Simulation summary

Formula	Symmetry	Case	Method	Volume [Å³/atom]
CoAgCu	P3m1, trigonal	under biaxial strain of -1.5% in the (0001) plane	MACE-MPA-0 (machine-learned potential)	14